Calculated properties

Calculations on BiMgCaH (P4/nmm, #129) with HSE06 yield a volume of 22.0 Å3/atom.
With DD-r²SCANH, we obtain for Bi2MgTe4 (R-3m, #166) (+3.6% shear strain between [0001] and [1-100]) a calculated E_g of 1.23 eV.